Simulation summary

| formula | space group | system | functional | remark | result |
|---|---|---|---|---|---|
| TiSi2 | Fddd | randomly placed Ar atoms on Si sites, 6.2 per 100 lattice sites, or 9% of the Si sites, atoms at rest, averaged over directions | r2SCAN + Kubo-Greenwood on PBEsol geometries | many defects may have changed form on relaxing | ρ_res 145 μΩ·cm; ratio of residual resistivity ρ_0 to defect content 23 μΩ cm per % of sites |
| BAs | F-43m | interstitial Cu at the coherent twin boundary on (111), a rotation twin, charge +1, relative to its lowest site in the bulk on the polar fault's lower-energy side | r2SCAN (VASP) | not checked against measurements; uncertain by about 0.005 eV from the potential step across the fault | relative defect energy ΔE at a site neighbouring 3 B, 0.6 Å from the fault mid-plane on the anion-face side 0.142 eV; relative defect energy ΔE at a site neighbouring 4 B, 2.5 Å from the fault mid-plane on the cation-face side 0.004 eV; site energy at 2.5 Å from the fault center toward the anion face, next to 4 As and 6 B 1.136 eV; relative defect energy ΔE at a site with 4 arsenic and 6 boron neighbours, 3.1 Å from the fault mid-plane on the cation-face side 1.140 eV; relative defect energy ΔE at a site neighbouring 4 B, 3.1 Å from the fault mid-plane on the anion-face side -0.008 eV; relative defect energy ΔE at a site neighbouring 4 B, 5.2 Å from the fault mid-plane on the cation-face side 0.030 eV |
| β-Si3N4(0001) with 6.0 NH2 and 6.0 NH per nm² | - | O atom (in a molecule with no bond to the surface; bonded to C and Hf) of intact adsorbed Hf(MeCp)2Me(OMe), coverage 0.67 per nm² | HSE06 ΔSCF on r2SCAN+rVV10 geometries | its lab check passed, but had no case like this | O 1s BE (vs. E_vac of the adsorbate-free surface, one-point calibration to experiment) 535.26 eV |
| the reaction Ir(EtCp)(cod)* → Ir(cod)* + (EtCp)* on Ir(100) | - | cod: 1,5-cyclooctadiene | r2SCAN+rVV10//rev-vdW-DF2 | this method puts whole depositions too far uphill | reaction energy for separately adsorbed reactants and products -4.26 eV |
| beta-Ga2O3 | - | vacancy–Ti complex (V_Ga–Ti_Ga), lowest formation energy configuration for each q | HSE | not checked against measurements | lowest eigenvalue of the elastic dipole tensor in charge state -2, with the Fermi level at the VBM (positive for lattice expansion) -8.1 eV; P_2 (principal elastic dipole components ordered P_1 ≤ P_2 ≤ P_3, positive = expansive), q = -2, E_F = E_VBM 6.5 eV; P_1 in the -2 charge state for E_F = E_v (elastic dipole principal values ordered P_1 ≥ P_2 ≥ P_3, positive for dilatation of the crystal) 9.3 eV |
| single silicon atom on the (100) face of platinum | - | - | GGA-PBEsol | the same calculation in r2SCAN+rVV10 missed its lab check on barriers | hopping barrier along the easiest diffusion direction 1.569 eV |
| added helium atom in amorphous Ta4N5 | - | in one cell, at the most stable site, with nearby atoms N 2.39, N 2.48, N 2.50, N 2.51, N 2.52, Ta 2.57, Ta 2.93, Ta 2.96, Ta 3.08, Ta 3.24 Å away | r²SCAN | a learned potential made the glass | lowest of the three He vibrational frequencies with host atoms fixed 280 cm-1; second-highest of the three vibrational frequencies of He in the frozen host 342 cm-1; He vibrational frequency (frozen host, highest of three modes) 483 cm-1 |
| AlOs | Pm-3m | He at a vacancy trap on the Os sublattice, He coordinated by 8 Al and 6 Os | PBEsol on rescaled r2SCAN geometries | not checked against measurements | binding energy of interstitial helium to the vacancy excluding ZPE (positive for attraction) 3.40 eV; zero-point-corrected vacancy binding energy E_bind of interstitial He (ZPE from r2SCAN, positive when binding is favorable) 3.41 eV |
| AlAs:C (F-43m, N_C = 6.8×10²⁰ cm⁻³, 3.12% of As sites) | - | non-SOC calculation, ordered array of neutral impurities, host at its undoped r2SCAN lattice constants | TASK on r2SCAN geometries | the same calculation in HSE06 missed its lab check | hole Drude effective mass 0.564 m₀; bare free-carrier plasmon energy 1.29 eV |
| the reaction Ru(cymene)(tmm)* → Ru(cyclo[C(C(CH3)2)CHCHC(CH3)CHCH])(tmm)* + H* on Ru(0001) precovered with 7.5 O per nm² | - | 1.59 nm² cell, cymene: p-cymene, tmm: trimethylenemethane | rev-vdW-DF2 | this method missed its lab check on clean surfaces' barriers; the barrier may be too high, as the path starts above the reactants' lowest state | intrinsic activation energy of the surface step, from the adsorbed reactant 1.25 eV; difference in gas-referenced transition-state energy between the covered and clean surfaces (covered − clean) 1.27 eV |
| gas-phase ligand exchange MoO2I2 + Al(N(CH3)2)3 → MoO2(N(CH3)2)I + Al(N(CH3)2)2I | - | - | r2SCAN-D4//ωB97X-D3(BJ) | not checked against measurements | enthalpy change at 298 K from the separated reactants to the singlet activated complex of step 1 of 2 -37.3 kJ/mol |
| amorphous In-Ga-Zn-O (In:Ga:Zn = 2:1:1) | - | O atom (of a hydroxyl; neighbours Ga at 1.91 Å (which has 5 O), Zn at 2.15 Å (4 O); H at 0.977 Å; 0.98 Å from the defect) at interstitial H (charge -1; as a hydroxyl; nearest metals Ga at 2.4 Å, In at 2.5 Å, Ga at 2.7 Å, Zn at 2.7 Å and In at 2.7 Å) | r²SCAN | not checked against measurements; a learned potential made the glass; metals trap two of the electrons, and in HSE06 such forms are almost never as stable as charge +1; includes a lasting rearrangement of the glass; without the cell's charged background, about 0.2 eV higher per unit of positive charge; with the core hole its sign may differ | initial-state O 1s core-level binding energy shift relative to the O average in the defect-free film -0.07 eV; initial-state contribution to the O 1s binding energy shift, referenced to the same atom with no defect present -0.21 eV |